DFT results

gallium nitride, sulfur–vacancy complex (S_N–V_N), charge +1, spin 1/2, about C1 symmetry, nucleus: Ga with 3 N at 1.93 to 1.98 Å, 3.09 Å from the atom with the most spin | DFT-HSE06 | quadrupole coupling eQVzz/h of ⁶⁹Ga 33.6 MHz | field-gradient asymmetry η 0.32 | net spin on the atom (in its Voronoi cell) 0.165 electrons | net s spin on the atom (in its PAW sphere) 0.038 electrons | net p spin on the atom (in its PAW sphere) 0.054 electrons | net d spin on the atom (in its PAW sphere) 0.005 electrons